AgSnGaF6 in P3, +3% biaxial strain in the (0001) plane, other dimensions held by PBEsol+D3(BJ) (remark: doubtful: this method may have relaxed the cell to another structure than the given one) → calculated E_g 3.56 eV
CdPd5As in P4/mmm by HSE06 → calculated E_g 0.00 eV
Be2Cd2STe3 in P-4m2, on the lattice of Be2Zn2STe3 by HSE06 → calculated E_g 1.81 eV
Au2SnSb in R-3m, -1.5% (11-20) biaxial strain by HSE06 → calculated E_g 0.00 eV